otherwise saturated H/Si(110) surface, reaction Ga(CH3)2* + H* → GaCH3* + CH4(g) (elimination from an adsorbed fragment; the group's CH3 leaves with the other site's H, and its Ga atom bonds to that site) at two bonded surface atoms (Si-Ga(CH3)2 and Si-H), A_cell = 1.25 nm² by r²SCAN+rVV10 => change in outward dipole moment per cell from the initial surface to the transition state 0.28 e Å, TS partial charge on the reacting Si atom (Hirshfeld partitioning) -0.05 e, TS partial charge on the reacting H atom (Hirshfeld partitioning) 0.00 e, TS partial charge on the reacting Ga atom (Hirshfeld partitioning) 0.34 e, TS partial charge on the reacting C atom (Hirshfeld partitioning) -0.18 e, outward dipole moment change Δμ per cell after the reaction step, relative to the surface before it, excluding any gas-phase product 0.19 e Å
monoclinic zirconium dioxide [P21/c, #14], V_{O}–Nb_{Zr} center, charge +2, spin 1/2, on the O site with 3 Zr at a mean 2.09 Å, about C1 symmetry, nucleus: O with 2 Zr at 2.04 to 2.15 Å and 1 Nb at 2.10 Å, 2.1 Å from the atom with the most spin by HSE06 => ¹⁷O A-tensor eigenvalue of smallest magnitude -4.32 MHz, oxygen-17 hyperfine interaction tensor eigenvalue with the middle absolute value 5.58 MHz, oxygen-17 hyperfine interaction tensor eigenvalue farthest from zero 9.02 MHz, core-polarization contribution to the ¹⁷O isotropic hyperfine coupling constant 0.16 MHz